We ran r2SCAN+rVV10 on rescaled PBEsol geometries on the ledge along [1̄21̄0] on the (101̄0)-oriented surface of hexagonal Ru (No. 194) (not reconstructed, height of one monolayer) (remark: this method missed its lab check; run without spin, though a magnetic state lies lower) and found that its step formation energy per length (extrapolated to an isolated step from terraces 8.5 to 16.9 Å wide) is 105.3 meV/Å.
When the ledge along [010] on the (100)-oriented surface of cubic Ir (No. 225) (not reconstructed, height of one monolayer) is calculated with r2SCAN+rVV10 on rescaled PBEsol geometries (remark: this method missed its lab check), the step formation energy per length (extrapolated to an isolated step from terraces 5.8 to 13.4 Å wide) is 129.7 meV/Å.
When the close-packed ledge of type A, with a fourfold microfacet, on (111)-oriented surfaces of cubic Al (No. 225) (not reconstructed, height of one monolayer) is calculated with r2SCAN+rVV10 on rescaled PBEsol geometries (remark: this method missed its lab check; not converged with the slab's thickness or the k-mesh), the step formation energy per length (extrapolated to an isolated step from terraces 6.6 to 13.9 Å wide) is 96.6 meV/Å.